At the r²SCAN+rVV10 level, a neutral Ni antisite on the Ge site (4-fold site) in Ba2 Ge3 Ni1 Pt4 [#115] (30-atom cell, chemical potentials of the pure elements) shows a formation energy of 1.58 eV.

At the LDA level, a neutral Y-on-Ga antisite in Y2Ga3Al3 [R-3m] (32-atom cell, from the pure elements) (remark: doubtful: it includes the strain energy of another functional's geometry) shows a formation energy of -0.23 eV.

At the HSE06 level, a neutral Ti vacancy (site 3 of 3) in Al9 Mo3 Ti4 [#123] (32-atom cell, chemical potentials of the pure elements) (remark: doubtful: it includes the strain energy of another functional's geometry) shows a formation energy of 1.58 eV.

At the PBEsol level, a neutral Ta antisite on the Nb site (site 1 of 2) in C5 Nb2 Ta2 Ti1 [#160] (40-atom cell, chemical potentials of the pure elements) shows a formation energy of -0.12 eV.